DFT results

crystal  space group  case  functional  volume [Å³/atom]
CoIr₃Ge₂  P6̄m2  6 GPa  DFT-r2SCAN  13.4